DFT results

| Formula | Case | Method | Remark | Result |
|---|---|---|---|---|
| SiH₃N(CH₃)₂/Si-terminated Mo₃Si(110) with an Mo precoverage of 17.7 nm⁻² | periodic surface cell of 1.35 square nanometres | rev-vdW-DF2 | it may split as it lands | shortest N-Mo distance (adsorbate N, surface Mo) 2.16 Å; shortest Si-Mo distance (adsorbate Si, surface Mo) 2.75 Å; shortest H-Mo distance (adsorbate H, surface Mo) 1.79 Å; C–N bond distance in the adsorbate 1.48 Å; N–Si bond distance in the adsorbate 1.94 Å; longest Si-H bond length in the adsorbate 1.81 Å |
| gas-phase protolysis NbH3Cp2 + N2H4 → NbH2(NH2NH)Cp2 + H2 | - | PW6B95-D3(BJ)//ωB97X-D3(BJ) | the same calculation in ωB97M-V missed its lab check on transition metals' reaction enthalpies | heat of reaction ΔH at 298 K 28.7 kJ/mol |
| protolytic elimination of HF from RhClF₅ + HCl to form RhCl₂F₄ in the gas phase | - | PBE0-D3(BJ)//ωB97X-D3(BJ) | the same calculation in ωB97M-V missed its lab check on transition metals' reaction enthalpies; a species has a lower, rearranged form | heat of reaction ΔH at 298 K -92.5 kJ/mol |
| Au_Zr in a-Ru₅₀Zr₅₀ | averaged over sites | DFT-r2SCAN | a learned potential made the glass | Bader charge of Au -0.91 e; atomic volume of Au from Bader analysis 21.9 Å3; atomic magnetic moment of Au 0 Bohr magnetons; distance between Au and the closest atom 2.80 Å |
| amorphous In-Ga-Zn-O (In:Ga:Zn = 5:1:3) | O atom (bonded to 2 In, 1 Ga and 1 Zn; 2.79 Å from the defect) at an O vacancy with one H 3.8 Å away (charge -1; as H on metal; the missing O was bonded to 1 Ga and 2 Zn; the metals nearest to the vacant site are In at 1.6 Å, In at 1.8 Å, Zn at 1.9 Å, Zn at 3.5 Å and In at 3.6 Å) | DFT-r2SCAN | not checked against measurements; a learned potential made the glass; it may ionize in a larger cell; metals trap two of the electrons, and in HSE06 such forms are almost never as stable as charge +1; without the cell's charged background, about 0.2 eV higher per unit of positive charge; with the core hole its sign may differ | O 1s binding energy shift in the initial-state approximation, relative to the O mean in the pristine film -0.01 eV; change in the atom's initial-state O 1s binding energy on introducing the defect 0.03 eV |
| amorphous ternary oxide containing indium and gallium in a mole ratio of 3 to 1 | In atom (bonded to 6 O at 2.10 to 2.42 Å), sample 7, generated by quenching, no defect introduced | LAK on r2SCAN geometries | such values missed their lab check, which had only other elements; a learned potential made the glass; the sign means little, as η is near 1 | ¹¹⁵In quadrupole coupling C_Q (eQV_zz/h) -222 MHz |
| As substituting for Si at the coincidence interface of Si-terminated NiSi2(111) with Ti-terminated TiN(111) | most stable site, one solute atom per 0.88 nm², matched at 7:12 surface cells, rotated by 10.9°, TiN strained by -2.8% and -2.8% | DFT-r2SCAN | an idealized interface, with no sites tried inside the TiN | minimum As-Ni distance from the solute 2.38 Å; minimum As-Ti distance from the solute 2.61 Å; minimum As-Si distance from the solute 2.88 Å; Bader charge of the As solute -0.81 e; Voronoi cell volume of the As solute 15.3 Å3 |
| decomposition of CH₃CH₂I* to CH₃CHI* + H* over Ir(111) in the presence of coadsorbed cyclopentadienyl (Cp) at 1.9 nm⁻² | periodic surface cell of 1.61 square nanometres | harmonic transition-state theory on rev-vdW-DF2 | this method missed its lab check on clean surfaces' barriers; the layer has a lower arrangement that the search missed; further bonds break past the saddle | log10 of the forward rate coefficient in s⁻¹ at 200 °C 2.1; log10 of the forward rate coefficient in s⁻¹ at 300 °C 3.8; log10 of the forward rate coefficient in s⁻¹ at 400 °C 5.0; log10 of the site-normalized backward rate constant in s⁻¹ at unit coverages, 300 °C 2.4 |